CrWN2 (No. 38) was studied in r2SCAN, where its density equals 10.77 g cm⁻³ and its cohesive energy equals 5.88 eV/atom. Within r2SCAN+U, MnFe6In3GaTiO18 (No. 149) is found to have a density of 5.57 g cm⁻³ and an energy relative to competing phases of 70 meV/atom. Within r2SCAN, CeScCdH7 (No. 12) is found to have a density of 5.04 g cm⁻³, an energy relative to competing phases of 96 meV/atom and a cohesive energy of 2.94 eV/atom. Within r2SCAN, CoGa6O (No. 166) is found to have a density of 5.67 g cm⁻³, an energy relative to competing phases of 226 meV/atom, a cohesive energy of 3.39 eV/atom and a D(E_F) of 0.29 per eV per atom.